With r2SCAN meta-GGA, we obtain for the V_Ga-H complex near the interface of SiO₂ on polar GaN faces (3.3 Å into the GaN from its (0001) gallium-face interface with SiO₂ (interface 1)) (remark: one site in one model; a metastable level in HSE06; the defect moves or rebonds away from this site; the same calculation in HSE06 missed its lab check) a Fermi level position above the GaN VBM where the stable charge state changes between +3 and +2 of 0.23 eV.